DFT results

r2SCAN meta-GGA run on cubic Mo in Im-3m, No. 229, brittle cleavage along a (100) sheet of Ir solutes occupying Mo lattice sites, Ir coverage 2.52 atoms nm⁻² or 1 per 4 primitive 1×1 cells, no net cell charge, cleavage through a 1.58 Å interlayer gap (remark: not checked against measurements; r2SCAN probably overstates the clean faces' magnetism) finished: change in the rigid work of separation per Ir atom (from the pure crystal's) = -1.43 eV, peak traction (in rigid separation) = 39.7 GPa, relative change in the peak traction (from the pure crystal's) = -7.3 %
PBEsol on rescaled r²SCAN geometries run on cubic Rh in Fm-3m, No. 225, brittle cleavage along a (111) sheet of Ir solutes occupying Rh lattice sites, Ir coverage 4.0 atoms nm⁻² or 1 per 4 primitive 1×1 cells, no net cell charge, cleavage through a 2.19 Å interlayer gap (remark: not checked against measurements) finished: change in the rigid work of separation per Ir atom (from the pure crystal's) = 0.14 eV, peak traction (in rigid separation, estimated at r2SCAN's peak opening) = 39.1 GPa, relative change in the peak traction (from the pure crystal's, estimated at r2SCAN's peak opening) = 3.4 %